crystal	space group	system	method	RPBE ΔE<sub>ads</sub>(*H) [eV]
Ag<sub>7</sub>Pt	Fm-3m	(111) surface plane	RPBE	-0.29